- an extra Ni atom in organosilicate glass (SiCOH) with one methyl group to each Si, charge +2, mean over cells' lowest sites: r2SCAN (remark: the glass is a bond-switching model) Ni Bader charge 1.35 e, total magnetisation 2 μB
- Ni atom inserted into amorphous Al₃O₃N, charge 0, mean over cells: r2SCAN (remark: a learned potential made the glass) Bader atomic charge of Ni at the migration starting point -0.12 e, net spin moment at the start of migration 0.0 μB, d_min(Ni–X), X = any atom, migration initial state 1.88 Å, elastic strain energy of the glass network at the start of migration 1.79 eV
- interstitial Ni atom in normal-density a-SiO₂ generated by bond switching, charge +1, mean over cells: r2SCAN (remark: the glass is a bond-switching model) Bader charge of Ni at the highest-energy point of the migration path 0.76 e, N↑ − N↓ at the saddle point of migration 1 μB, Ni nearest-neighbor distance at the top of the migration barrier 1.98 Å, distortion energy of the amorphous matrix at the saddle point for migration 0.64 eV